CrRh4 (I4/m) by PBEsol+SOC -> theoretical electronic band gap 0.00 eV
Zn2CdHgTe4 (I-42m) by DFT-PBEsol -> electron effective mass m* 0.04 mₑ
ordered Sn0.25Ge0.75O2 (C2), substitutional boron impurity at the germanium site (B_Ge) (site 2 of 2), 1 out of 6 by DFT-HSE06 -> lattice constant a 6.998 Å, b 7.280 Å, cell parameter along the c axis 7.313 Å, average distance from the dopant site to its 4 nearest neighbors 1.458 Å, volume change per atom -6.478 %
TiNi2 (P63/mmc), (10-10)-oriented surface, d_slab = 12.2 Å by MEAM (force field) -> γ_surf 2.73 J/m²
CuAlTe2, neutral Cu vacancy in a sheet, 36-atom cell by DFT-r2SCAN -> largest atomic spin magnetic moment 0.066 μB
Ga7AsSb6 (Imm2) by r²SCANh -> theoretical widest DOS gap near the Fermi level EF 0.746 eV, theoretical E_LUMO − E_HOMO 0.746 eV
BeCd3Te2Se2 (Cmm2) by DFT (LDA) -> enthalpy of formation -0.44 eV per atom
Al2PAs (P1), neutral H interstitial, 32-atom cell, from the pure elements by rSCAN (remark: doubtful: it includes the strain energy of another functional's geometry) -> defect formation enthalpy ΔHf 2.20 eV
Rh2O3(II)-type Ga2O3, (010)-oriented surface, d_slab = 7.5 Å by DFT-HSE06 -> theoretical minimum vertical band gap 2.651 eV; vs experiment: bulk Ga2O3 (β, C2/m): smallest direct gap = 4.9 eV (ARPES)
Fe3Ir8 (C2/m), (100) surface, 8.1 Å film by DFT-HSE06 -> net magnetic moment μ 1.11 μB per atom
HfNiAuAl (P-3m1), substitutional scandium impurity at the hafnium site (Sc_Hf), 1 out of 8 by DFT-HSE06 -> ΔE_sub -0.52 eV
NiPtTe10 (C2/m) by SevenNet-l3i5 (machine-learned potential) -> transverse sound velocity vt of the polycrystalline aggregate 1.146 km/s, elastic-constant Debye temperature TD 122.2 K
Gd2Ge2O7 (C2/m), (110)-oriented surface, d_slab = 16.6 Å by rigid-ion Morse (force field) -> γ_surf 0.91 J/m²
La2Pt3HfGe4 (P-4m2), substitutional aluminum impurity at the platinum site (Al_Pt) (4-fold site), Al doping level: 8.33% by DFT-r2SCAN -> lattice constant a 4.345 Å, cell parameter along the c axis 10.79 Å, average distance from the dopant site to its 4 nearest neighbors 2.712 Å, volume change per atom 0.550 %
FrPbF3 (R3c), substitutional indium impurity at the lead site (In_Pb), 1 out of 6 by SCAN -> total magnetic moment per cell 1 μB, largest atomic spin magnetic moment 0.393 μB
In5AlSb6 (P3m1), substitutional sulfur impurity at the antimony site (S_Sb) (site 4 of 6), 1 out of 18 by MACE-MPA-0 (machine-learned potential) -> ΔE_sub -0.17 eV
FePd4Co2Pt2 (C2/m) by MACE-MPA-0 (machine-learned potential) -> transverse sound velocity vt of the polycrystalline aggregate 2.424 km/s, elastic-constant Debye temperature TD 332.9 K
Ba2MgAl3Ge4 (C222), substitutional gallium impurity at the aluminum site (Ga_Al) (5-fold site), 1 out of 9 by DFT-r2SCAN -> lattice constant a 6.729 Å, b 6.742 Å, cell parameter along the c axis 10.30 Å, average distance from the dopant site to its 5 nearest neighbors 2.672 Å, volume change per atom 0.030 %
Ni6Ge2Si (P-62m), (10-10)-oriented surface, d_slab = 16.7 Å by HSE12s -> D(E) averaged from about 0.2 eV below to about 0.2 eV above EF 0.277 states/eV per atom
In4AlP2As3 (P1), neutral vacancy on the indium sublattice (V_In) (site 2 of 4), supercell of 30 atoms by AM05 (remark: doubtful: the moment doesn't fit the electron count, so bands are partly filled on this k-mesh) -> total magnetic moment per cell 0.681 μB, largest atomic spin magnetic moment 0.203 μB
Hf4ZrCu (P4/mmm), (101)-oriented surface, d_slab = 12.1 Å by DFT-r2SCAN -> work function Φ 3.45 eV
Mn3Si (Fm-3m), substitutional iridium impurity at the manganese site (Ir_Mn) (next to 8 Mn), Ir doping level: 8.33% by DFT (LDA) -> D(E) averaged from about 0.4 eV below to about 0.4 eV above EF 1.113 states/eV per atom, electron spin polarization in an energy window around EF 35.45 %, total magnetic moment per cell 4.137 μB, largest atomic spin magnetic moment 1.927 μB
Ba2SrCaSe4 (P2/m) by PET-MAD-S 1.6 (machine-learned potential) -> average volume per atom 32.3 A^3/atom
Mg2TeO5 (C2/c), neutral vacancy on the tellurium sublattice (V_Te), supercell of 48 atoms by DFT-PBEsol -> theoretical E_LUMO − E_HOMO 0.287 eV
HfAs (R3m), substitutional zirconium impurity at the hafnium site (Zr_Hf) (site 2 of 2), 1 out of 14 by rev-vdW-DF2 (remark: doubtful: it includes the strain energy of another functional's geometry) -> ΔE_sub -0.39 eV
Ti4TaCo5 (P4/mmm), (110)-oriented surface, d_slab = 8.2 Å by PET-OMat-S (machine-learned potential) -> γ_surf 1.76 J/m²
Ti2RuNiSb2 (I-42d), (110)-oriented surface, d_slab = 8.5 Å by r²SCAN+rVV10 -> valence band maximum below the vacuum level 4.36 eV
atokite (Pd3Sn), substitutional zinc impurity at the tin site (Zn_Sn), 1 out of 8 by SOGGA (remark: doubtful) -> ΔE_sub 1.13 eV
CaMnFeGe2 (I-4m2) by DFT-PBEsol -> net magnetic moment μ 0.69 μB per atom
Cd3Zn5Se4Te4 (R3m), substitutional bromine impurity at the selenium site (Br_Se) (site 2 of 4), Br doping level: 25% by MS2 -> theoretical E_LUMO − E_HOMO 0.000 eV
Y2CoNiB2N2 (P-4m2), neutral cobalt on the nickel site (Co_Ni), vs. pure elements, 32 atoms/cell by DFT-r2SCAN -> defect formation enthalpy ΔHf 0.12 eV
WCu4 (Pm) by r²SCAN+D3(BJ)-ATM -> D(E) averaged from about 0.4 eV below to about 0.4 eV above EF 0.568 states/eV per atom